GaAs, As-C pair (As_Ga–C_As), charge -1, atom: As with 1 C at 2.05 Å and 3 As at 2.64 to 2.72 Å, part of the defect by r²SCAN → QTAIM atomic charge of As in the ground state 0.45 e, Bader charge difference Δq of As (defective minus pristine crystal) 1.12 e
amorphous HfO2 surface at a coverage of 6.7 F atoms per nm², As atom (bonded to 3 H, and to Hf of the surface) of intact adsorbed AsH3, coverage 0.84 per nm² by r2SCAN on r2SCAN+rVV10 geometries (remark: one small patch, and a learned potential made the glass; the surface is metastable, as it has a lower form; a bond of the surface opens) → atoms-in-molecules (AIM) charge on As in the ground state 0.71 e, Bader charge on core-ionised As, counting the hole's positive charge 0.55 e, change in adsorbate Bader electron population from the ground state to the core-hole state (overestimates electron transfer) 0.15